crystal	symmetry	method	remark	reflectivity at 589 nm [%]	real refractive index (589 nm)	absorption index k at 589 nm
HAlS$_{2}$	Pmn2$_{1}$, No. 31	evGW0@r2SCAN	doubtful	14.07	2.200	0.000